r2SCAN+rVV10//rev-vdW-DF2 gives ZnF2* dissociation to ZnF* + F* at the (0001) surface of ruthenium (remark: the same calculation in rev-vdW-DF2 missed its lab check; no saddle was found on the path) a top of the proposed energy profile, referenced to the adsorbed reactant of 0.37 eV and a barrier along the proposed path, relative to the gas-phase reactant of -1.92 eV.
r2SCAN-D4/SMD//B3LYP-D4 predicts that the aqueous cleavage of the Si-Ge bond of SiH(GeH3)F-GeH3 (a cluster model of SiGe) by F⁻ (3 further explicit waters, etchant at 1 mol/L, an alternative to the lowest path found, associative path) (remark: this method missed its lab check; rough, as a constrained structure stands in for a saddle; ωB97M-V's barriers for Ge and SiGe are far above those from measured etch rates) has a ΔG‡ at 25 °C (maximum rise in G from the reactants or any prior minimum) of 41.9 kJ/mol.
B2GP-PLYP-D3(BJ)//ωB97X-D3(BJ) gives gaseous RuCp(CO)2 (name: dicarbonyl(cyclopentadienyl)ruthenium) (remark: not checked against measurements) a first vertical ionization energy of 7.18 eV, an adiabatic IE of 6.89 eV, an electron affinity at the fixed neutral geometry of 1.66 eV, an adiabatic EA of 2.15 eV and a negative-ion vertical detachment energy of 2.62 eV.
TASK on r2SCAN+rVV10 geometries gives 2H-WS2 (P63/mmc) with Cl on 2.08% of the S sites (7.7×10²⁰ cm⁻³) (bulk layered crystal, periodic array of neutral dopants, at the undoped r2SCAN+rVV10 lattice, no spin-orbit coupling) (remark: not checked against measurements; its carriers are neither clearly free nor bound) a total magnetization per dopant atom of 0.75 μB, a magnetic moment of the chlorine atom of 0.03 μB and a magnetic moment on the nearest neighbors of Cl of 0.53 μB.
r²SCAN predicts that an O atom (bonded to 2 In and 1 Ga; 2.85 Å from the defect) at an O vacancy (charge +2; the missing O was bonded to 1 In and 2 Ga; nearest metals In at 2.0 Å, Ga at 2.7 Å, Ga at 3.0 Å, Ga at 3.2 Å and Ga at 3.7 Å) in a-InGaZnO4 (low density, 4.75 g/cc) (remark: such values missed their lab check; a learned potential made the glass; includes a lasting rearrangement of the glass) has a C_Q (e²qQ/h) of ¹⁷O of 6.38 MHz and an asymmetry parameter of the nuclear quadrupole interaction of 0.57.
r²SCAN predicts that CoSi2 (cobalt disilicide) (Fm-3m) (CaF2 prototype, tensile axis ∥ [100], constant hydrostatic P = 4 GPa, other σ_ij relaxed, σ = ε = 0 under pressure alone) (remark: not checked against measurements; run without spin, though a magnetic state lies lower at the highest stress; approximate; only a few wavevectors were tested) has a critical true stress σ_c (phonon instability occurs first) of 14.5 GPa and a nominal tensile strain at the onset of instability of 13.0 %.
rev-vdW-DF2//r2SCAN+rVV10 gives the reaction HfCp(NMe2)3 → C11H22HfN3* + H* (by C-H scission; HfCp(NMe2)3 = (cyclopentadienyl)tris(dimethylamido)hafnium) at a full inhibitor layer of methanesulfonic acid (bound by MeSO3H → CH3SO3* + ½ H2; 6.1 per nm²) on bare W(110) (1.48 nm² cell) (remark: not checked against measurements; an inhibitor lifts off the surface, over an unknown barrier; an unconfirmed saddle; includes a rearrangement of the surface; the inhibitors move aside, over an unknown barrier) an E_TS relative to the separated reactants of 0.64 eV, an activation energy from the adsorbed state of 1.37 eV and a ΔE‡ shift of the TS level by the inhibitor (inhibited − uninhibited, best site on each) of 3.31 eV.
CCSD(T)//ωB97X-D3(BJ) predicts that the gas-phase dissociative electron attachment e⁻ + NC4H8 → C4H7N (SMILES C1=NCCC1) + H⁻ (parent molecule: the neutral radical of the pyrrolidino ligand) (remark: not checked against measurements) has a thermochemical threshold at 0 K of 0.50 eV.
r2SCAN ΔSCF predicts that an O atom (of a hydroxyl; neighbours Zn at 1.95 Å (which has 4 O), Zn at 2.13 Å (4 O), In at 2.22 Å (6 O); H at 0.996 Å; 1.0 Å from the defect) at interstitial H (charge -1; as a hydroxyl; nearest metals Zn at 2.3 Å, Zn at 2.4 Å, In at 2.5 Å, Ga at 2.6 Å and Ga at 2.8 Å) in amorphous phase of In-Ga-Zn-O with 1:1:2 cation stoichiometry (remark: a learned potential made the glass; it may ionize in a larger cell; metals trap two of the electrons, and in HSE06 such forms are almost never as stable as charge +1; without the cell's charged background, about 0.2 eV higher per unit of positive charge) has a core-electron binding energy shift ΔCEBE of O 1s from the O mean in the defect-free film of 0.71 eV.
r2SCAN-D4//ωB97X-D3(BJ) gives the gas-phase ligand exchange Pt(acac)2 + Si2H6 → PtH(acac) + CH3C(O)CHC(CH3)OSiH2SiH3 (acac: acetylacetonate) (remark: not checked against measurements) an enthalpy change at 298 K from the separated reactants to the singlet activated complex of step 1 of 2 of 87.1 kJ/mol.
r2SCAN-D4//PBE0-D3(BJ) predicts that the gas-phase reaction ZnCpMe → ZnCp + Me (remark: the same calculation in ωB97M-V missed its lab check) has a bond dissociation enthalpy, ΔH_298 of 281.9 kJ/mol.
r2SCAN+rVV10 gives one H2O molecule in amorphous Al2SiO5 network (TS geometry at one supercell's bottleneck, centred 1.8 Å from the nearest atom of the empty host, with a closest H–O contact of 1.56 Å) (remark: a learned potential made the glass; bonds of the glass change; for the intact gas, which may also react with the glass) a harmonic vibrational frequency of the guest's highest mode with the glass atoms frozen of 3730 cm-1, a rigid-host harmonic frequency ω of guest mode 2 (in descending order of frequency) of 3370 cm-1, a 3rd highest harmonic frequency of the guest (host atoms fixed) of 1660 cm-1, a 4th highest harmonic frequency from the guest-only partial Hessian of 710 cm-1, a 5th highest harmonic frequency from the guest-only partial Hessian of 610 cm-1 and a 6th highest harmonic frequency from the guest-only partial Hessian of 480 cm-1.